HISS predicts that interstitial H in amorphous InGaZnO4 (cooled at 3 K/ps) (Fermi level at the conduction band minimum, against ½H2) (remark: a learned potential made the glass; not checked against measurements) has a standard deviation over samples of the lowest formation energy among all sites, charge +1 of 0.23 eV and a σ(E_f) across samples (lowest-energy site, q = -1, only the hydride for q = -1) of 0.10 eV.